First-principles data

Formula & Space group & Method & Compression modulus [GPa] \\
\hline
monoclinic BiGeHOSe3Sr & C2/m & r2SCAN+rVV10 & 32 \\
triclinic Ba2Ni8O32SiSr2V7 & P1 & r2SCAN+U & 102 \\
tetragonal CuNSc3Zn2 & P4/nmm & r2SCAN & 107 \\
tetragonal Co2SiTi & P4/mmm & r2SCAN & 197 \\
inverse spinel Ga2NiO4 & Imma & r2SCAN+U & 212 \\
monoclinic AlAs2LiSeSr2 & P2/m & r2SCAN & 49 \\
hexagonal Al3CoNb2 & P63/mmc & r2SCAN & 163 \\
hexagonal NbSb & P63/mmc & r2SCAN & 129 \\
Mn4AlBi2Sb2 & P42/m & r2SCAN & 45 \\
RhCdSn & F-43m & r2SCAN & 109 \\
orthorhombic O6Rh3Tl & Cmmm & r2SCAN & 209 \\
trigonal IrPtRh & P-3m1 & r2SCAN & 306 \\
TiNi5Te2 & I4/mmm & r2SCAN & 36 \\
triclinic B2LaLuO6 & P-1 & r2SCAN & 87 \\
orthorhombic NiO6Ta2 & Pbcn & r2SCAN+U & 201 \\
trigonal Mg2S3Sb2Sr4 & P-3m1 & r2SCAN+rVV10 & 48 \\
cubic CSn2Ti6 & Fm-3m & r2SCAN & 141 \\
orthorhombic Al7N6O2Rb & Pnma & r2SCAN+rVV10 & 137 \\
orthorhombic GeLa2Si3 & Imm2 & r2SCAN & 78 \\
monoclinic BeCs2SiTe4 & C2 & r2SCAN+rVV10 & 14 \\
Cs3Ga2AlTe6 & I-4m2 & r2SCAN+rVV10 & 29 \\
tetragonal GeHf2Pt2Sn & P-4m2 & r2SCAN+rVV10 & 162 \\
monoclinic Cm2MoO6 & P2/c & r2SCAN+U & 138 \\
monoclinic Sc5SiTe5 & C2/m & r2SCAN+rVV10 & 60 \\